monoclinic BeZnTe$_2$ (Cm) / DSH / calculated electronic band gap 2.73 eV